compound, system, method, remark, ionization potential [eV]
InI₃ (indium triiodide), 2D sheet, WC, -, 6.28
HfSe2, "sheet, +1% biaxial strain in its plane", r2SCAN+SOC, -, 6.62
GeNBr, 2D sheet, DFT-PBE, -, 6.43
Sb₂SeTe₂, "2D sheet, uniaxial ε = +1% along the shortest lattice translation", DFT-PBEsol, -, 4.97
BiSb₃Se₂Te₄, "2D sheet, ε_biax = +0.5% in plane", DFT-PBE, -, 5.16
CdI2, sheet, DFT (LDA), -, 6.41
FePS4, sheet, DFT-PBE, -, 5.26
Ga2SeS, sheet, DFT-PBE, doubtful, 6.18
MoS₂ (molybdenum(IV) sulfide), 2D sheet, DFT-PBE, -, 5.95
ordered Hg₀.₅Zn₀.₅Cl₂, "2D sheet, uniaxial ΔL/L0 = +0.75% along the in-plane direction orthogonal to a shortest lattice vector", HSE06@PBE, -, 8.43
indium scandium selenide (InScSe₃), 2D sheet, r2SCAN+SOC, doubtful, 6.18
Ge2NCl, sheet, PW91, -, 4.75
SnGeBi₄Te₈, 2D sheet, SCAN, "doubtful: the k-points may have missed a band edge, or a crossing of bands", 5.19
As₂S₃ (diarsenic trisulfide), "2D sheet, keeping the As₂Se₃ lattice", PBE0@PBE, -, 6.41
W2MoS6, "sheet, +0.5% biaxial strain in its plane", DFT-PBE, -, 5.77
Cd₂PI, 2D sheet, DFT-HSE06, doubtful, 4.67
BiSbS₃, 2D sheet, HSE06@PBE, doubtful, 6.36
HfPt₂SSe₅, "2D sheet, uniaxial ε = +2% along the shortest lattice translation", PW91, doubtful, 5.63
BiSbTe₃, "2D sheet, uniaxial ΔL/L0 = +0.75% along the in-plane direction orthogonal to a shortest lattice vector", TPSS, -, 5.18
GeF₄ (germanium(IV) fluoride), 2D sheet, DFT-PBE, -, 10.64
WSSe, 2D sheet, DFT-HSE06, doubtful, 6.18
GeSSe, sheet, DFT-HSE06, -, 6.31
ordered In₀.₅Ga₀.₅Se, "2D sheet, ε_biax = +0.75% in plane", DFT-PBE, doubtful, 5.91
InGaTe2, sheet, PBE0@PBE, -, 6.05